{"formula": "Ga8Te5Se2S", "sg": "Pm", "xc": "r²SCAN+D3(BJ)", "mean atomic volume [Å3/atom]": 28}
{"formula": "CuBa₂O₃", "sg": "Immm, #71", "case": "(100) face, 7.5-Å-thick slab", "xc": "DFT-PBEsol", "DOS near E_F (about ±0.2 eV) [states/eV per atom]": 0.216}
{"formula": "Al₃AgNi₂", "sg": "P3m1, #156", "case": "neutral Ni vacancy (6-fold site), 24-atom supercell", "xc": "DFT-r2SCAN", "maximum host-atom displacement [angstrom]": 0.046}
{"formula": "C15 Cr₂Nb", "sg": "Fd3̄m, #227", "case": "Cu on the Cr site, 1 out of 16", "xc": "DFT-r2SCAN", "remark": "doubtful: the average over energy may be far from the value at the Fermi level itself, and can even change the other way", "DOS near E_F (about ±0.4 eV) [states/eV per atom]": 0.957}
{"formula": "AlBN₂", "sg": "P4̄m2, #115", "case": "neutral N vacancy (next to 4 Al), 32-atom supercell", "xc": "LAK", "total spin moment m_s of the cell [μ_B]": 1, "max. atomic spin moment m_s [μ_B]": 0.063}
{"formula": "CrRb₂H₅", "sg": "P4/mmm, #123", "case": "neutral Cr vacancy, pure-element reservoirs, 32-atom supercell", "xc": "DFT-HSE06", "remark": "not the ground state; doubtful: it includes the strain energy of another functional's geometry", "defect formation enthalpy ΔH_f [eV]": 1.5}
{"formula": "CuZr₄P", "sg": "P4/mcc, #124", "case": "B on the P site, 1 out of 4", "xc": "DFT-r2SCAN", "a [angstrom]": 6.472, "c-axis length [angstrom]": 5.343, "mean distance between the dopant and its 10 nearest neighbours [angstrom]": 2.680, "lattice volume change on a per-atom basis [%]": -1.021}
{"formula": "Sr2Pt2GaAl", "sg": "Ibam", "xc": "DFT-PBEsol", "DOS near E_F (about ±0.4 eV) [states/eV per atom]": 0.572, "polycrystalline shear modulus in the Voigt-Reuss-Hill approximation [GPa]": 17.05, "Young's modulus E in the Hill approximation [GPa]": 46.83, "Hill-averaged Poisson ratio": 0.373, "polycrystalline longitudinal sound velocity [km s⁻¹]": 3.233, "v_t (polycrystal) [km s⁻¹]": 1.455}
{"formula": "ZnGeN2", "sg": "R3m", "case": "(11-20) surface, 9.6 Å film", "xc": "DFT-r2SCAN", "γ_surf [J m-2]": 1.3}
{"formula": "PdCo", "sg": "P6̄m2, #187", "case": "(112̄0) face, 4.0-Å-thick slab", "xc": "HSE12s", "calculated band gap [eV]": 0.0, "observed": "bulk Pd0.5Co0.5 (alloy): band gap 0 eV (metallic, no gap)"}
{"formula": "Ga₄InSb₅", "sg": "Imm2, #44", "xc": "r²SCANh", "calculated band gap [eV]": 0.6}
{"formula": "PtFr₂Cl₆", "sg": "Fm3̄m, #225", "case": "S on the Cl site, 1 out of 24", "xc": "BEEF-vdW", "remark": "doubtful: it includes the strain energy of another functional's geometry", "ΔE_sub [eV]": 2.2}
{"formula": "TlSbTeO₆", "sg": "P312, #149", "case": "(112̄0) face, 7.9-Å-thick slab", "xc": "HISS", "calculated band gap [eV]": 4.0}
{"formula": "Al₂Ca₄N", "sg": "I4₁/amd, #141", "case": "(110) face, 6.8-Å-thick slab", "xc": "DFT-r2SCAN", "DOS near E_F (about ±0.2 eV) [states/eV per atom]": 0.545}
{"formula": "Cr2CoGe", "sg": "F-43m", "case": "In substituting for Ge, 1 in 8", "xc": "DFT-PBEsol", "remark": "doubtful", "DOS near E_F (about ±0.4 eV) [states/eV per atom]": 0.978, "spin polarization near the Fermi level [%]": 68.28, "total spin moment m_s of the cell [μ_B]": 7.387, "max. atomic spin moment m_s [μ_B]": 1.702}
{"formula": "Ir₂CaB₂", "sg": "Fddd, #70", "case": "(010) face, 4.6-Å-thick slab", "xc": "DFT-r2SCAN", "mean nearest-neighbour (NN) spacing [angstrom]": 2.143, "slab thickness d between the centres of the outermost atoms [angstrom]": 3.012, "shortest interatomic distance [angstrom]": 1.951}
{"formula": "Ca4Cu", "sg": "Cc", "case": "Zn substituting for Cu, 1 in 6", "xc": "DFT-r2SCAN", "DOS near E_F (about ±0.4 eV) [states/eV per atom]": 0.880}
{"formula": "Ga₂Mn₂Ge", "sg": "P3̄m1, #164", "case": "(101̄0) face, 3.5-Å-thick slab", "xc": "DFT-HSE06", "DOS near E_F (about ±0.2 eV) [states/eV per atom]": 0.317, "spin polarization near the Fermi level [%]": 0.72, "max. atomic spin moment m_s [μ_B]": 3.931}
{"formula": "PdCa₃Ba", "sg": "Pm3̄m, #221", "case": "neutral Pd vacancy, pure-element reservoirs, 40-atom supercell", "xc": "r²SCAN+SOC", "remark": "doubtful: it includes the strain energy of another functional's geometry", "defect formation enthalpy ΔH_f [eV]": 1.5}
{"formula": "InZn₂PN₄", "sg": "Pmn2₁, #31", "case": "Zr on the In site, 1 out of 4", "xc": "MACE-MPA-0 (machine-learned potential)", "ΔE_sub [eV]": -2.8}
{"formula": "Co₅MoWNb", "sg": "Amm2, #38", "case": "neutral W vacancy, pure-element reservoirs, 32-atom supercell", "xc": "DFT-r2SCAN", "remark": "doubtful", "defect formation enthalpy ΔH_f [eV]": 2.5}
{"formula": "PbAgNa₂Cl₆", "sg": "R3, #146", "case": "S on the Cl site (site 2 of 2), 1 out of 24", "xc": "MS-B86bl", "DOS near E_F (about ±0.4 eV) [states/eV per atom]": 0.279}
{"formula": "Hf2TaSSe5", "case": "neutral S-on-Se antisite (site 2 of 5) in a sheet, 27-atom cell, from the pure elements", "xc": "optB88-vdW", "remark": "doubtful: it includes the strain energy of another functional's geometry", "defect formation enthalpy ΔH_f [eV]": -0.7}
{"formula": "Te₂Se", "sg": "R3m, #160", "xc": "r²SCAN+D3(BJ)", "a [angstrom]": 4.065, "c-axis length [angstrom]": 19.41}
{"formula": "Ti₆NO", "sg": "R3̄, #148", "case": "neutral Ti vacancy, pure-element reservoirs, 32-atom supercell", "xc": "r²SCAN+rVV10", "defect formation enthalpy ΔH_f [eV]": 3.5}
{"formula": "Ga₈Cu₄Y", "sg": "C2/m, #12", "case": "neutral Cu vacancy, 26-atom supercell", "xc": "optPBE-vdW", "DOS near E_F (about ±0.4 eV) [states/eV per atom]": 0.308}
{"formula": "NiCu4", "case": "(110) film, about 8 Å thick ({210} on the underlying cubic axes), with Ru for the outermost Cu", "xc": "DFT-HSE06", "magnetization M [μ_B/atom]": 0.7}
{"formula": "pyrite-type PdN₂", "case": "neutral H at an interstitial site, palladium-rich, 48 atoms/cell", "xc": "rev-vdW-DF2", "remark": "doubtful: it includes the strain energy of another functional's geometry", "defect formation enthalpy ΔH_f [eV]": 1.0}
{"formula": "MgYAgAu", "sg": "I4/mmm", "xc": "MACE-MPA-0 (machine-learned potential)", "bulk modulus K [GPa]": 58}
{"formula": "ZrPd2In", "sg": "P4/mmm", "xc": "PET-MAD-S 1.6 (machine-learned potential)", "heat of formation [eV/atom]": -0.7}
{"formula": "ZnSn₃O₄", "sg": "Amm2, #38", "case": "sheet, 1-layer slab", "xc": "r²SCAN+D3(BJ)", "remark": "doubtful", "conduction-band effective mass [m_0]": 0.92}
{"formula": "Mg4RhAu2Ag", "sg": "R-3m", "case": "Cd substituting for Mg (next to 3 Ag, 4 Au, 6 Mg and 1 Rh), 1 in 16", "xc": "MS0", "remark": "doubtful: it includes the strain energy of another functional's geometry", "ΔE_sub [eV]": 0.8}